Computed values

At the PBE level, ScBi2FeO6 in R3, No. 146 shows a volume of 14 Å3/atom.